Calculated properties

formula	method	remark	activation energy (E_a) relative to the adsorbed reactant state [eV]
reaction Mo((CH3)3CN)* → MoN* + CH3C(CH3)CH3* on Mo/N-terminated β-Mo2N(001)	r2SCAN+rVV10//rev-vdW-DF2	the same calculation in rev-vdW-DF2 missed its lab check; the program warned about an electronic state; the barrier may be too low, as DFT didn't follow the whole path	1.66